First-principles data

- monoclinic indium gallium zinc oxide (InGaZnO4) in P2/m, monoclinic, tungsten–nitrogen complex (W_In–N_O), an ordered alloy: PBE0 (remark: N_O–W_In(+5) is lower with its parts further apart; the host may rearrange around N_O–W_In(+5); N_O–W_In(+5) may not be converged; the host may rearrange around N_O(+2); W_In(+3) may not be converged) E_bind (N_O•• + W_In••• ⇌ (N_O-W_In)•••••, positive if bound) -0.67 eV
- alpha-Al2O3 in R-3c, rhombohedral, carbon–carbon complex (C_O–C_O): PBE0 (remark: C_O–C_O(-4) may not be converged; a level of C_O–C_O may be missing) E_bind (C_O′′ + C_O′′ ⇌ (C_O-C_O)′′′′, positive if bound) -0.28 eV
- wurtzite AlN in P63mc, O on N's site next to interstitial N: r2SCAN meta-GGA (remark: the host may rearrange around O_N–N_i(+1)) E_bind (O_N• + N_i× ⇌ (O_N-N_i)•, positive if bound) 0.30 eV
- beta-Si3N4 in P63/m, P on Si's site next to Ti on Si's site: PBE0 (remark: some electrons of P_Si–Ti_Si(-4) may be the host's own; P_Si–Ti_Si(-4) may not be converged; some electrons of P_Si(-3) may be the host's own) E_bind (P_Si′′′ + Ti_Si′ ⇌ (P_Si-Ti_Si)′′′′, positive if bound) -0.91 eV
- 4H-SiC, carbon–carbon complex (C_i–C_Si): HSE06 hybrid DFT E_bind (C_Si× + C_i•• ⇌ (C_Si-C_i)••, positive if bound) 3.83 eV, E_bind (C_Si× + C_i• ⇌ (C_Si-C_i)•, positive if bound) 3.66 eV, E_bind (C_Si× + C_i× ⇌ (C_Si-C_i)×, positive if bound) 3.61 eV, E_bind (C_Si× + C_i′ ⇌ (C_Si-C_i)′, positive if bound) 3.47 eV
- cubic BN in F-43m, cubic, magnesium–carbon complex (Mg_B–C_B): HSE06 hybrid DFT E_bind (C_B• + Mg_B× ⇌ (C_B-Mg_B)•, positive if bound) 0.29 eV, E_bind (C_B• + Mg_B′ ⇌ (C_B-Mg_B)×, positive if bound) 0.80 eV, E_bind (C_B′ + Mg_B′ ⇌ (C_B-Mg_B)′′, positive if bound) 0.06 eV
- ferroelectric orthorhombic HfO2, magnesium–magnesium complex (Mg_Hf–Mg_Hf): r2SCAN meta-GGA (remark: the host may rearrange around Mg_Hf–Mg_Hf(0); the host may rearrange around Mg_Hf(0)) E_bind (Mg_Hf× + Mg_Hf× ⇌ (Mg_Hf-Mg_Hf)×, positive if bound) 1.38 eV
- monoclinic ordered Hf0.5Zr0.5O2 in Pc, monoclinic, vacancy–tungsten complex (V_Zr–W_Hf), an ordered alloy: PBE0 (remark: v_Zr can rearrange into a lower defect; a level of W_Hf–v_Zr may be missing) E_bind (W_Hf•• + V_Zr′′ ⇌ (W_Hf-V_Zr)×, positive if bound) 1.22 eV, E_bind (W_Hf•• + V_Zr′′′′ ⇌ (W_Hf-V_Zr)′′, positive if bound) 1.83 eV, E_bind (W_Hf• + V_Zr′′′′ ⇌ (W_Hf-V_Zr)′′′, positive if bound) 1.19 eV, E_bind (W_Hf× + V_Zr′′′′ ⇌ (W_Hf-V_Zr)′′′′, positive if bound) 0.23 eV